Simulation summary

Sn₂TeSe (space group R3̄m) | r2SCAN+rVV10 | hull distance: 28 meV/atom
V₂PtGe (space group P4/mmm) | r2SCAN | hull distance: 34 meV/atom
CoFeTe₄ (space group P2₁/c) | r2SCAN | hull distance: 47 meV/atom | atomisation energy per atom: 3.16 eV/atom | D(E_F): 0.26 per eV per atom | γ_bare: 3.66 mJ/(mol K²) | crystal density: 7.77 g cm⁻³ | spin-orbit-corrected formation energy per atom: -0.074 eV/atom
LiCuNp₂O₂Te₂ (space group P4̄m2) | r2SCAN | hull distance: 14 meV/atom